DFT results

Crystal  Symmetry  Case  Method  Cell volume per atom [Å3/atom]
InAlN2  P3m1  +1.5% biaxial strain in the (0001) plane  PET-OMat-S (machine-learned potential)  13.5